Simulation summary

1. Pb5CdTe6 in C2/m: r²SCAN+rVV10 mean atomic volume 33.0 Å^3/atom
2. CaGeN2 in #33: r2SCAN elastic constant C11 135 GPa, elastic constant C12 148 GPa, elastic constant C13 33.3 GPa, elastic constant C22 273 GPa, elastic constant C23 119 GPa, elastic constant C33 203 GPa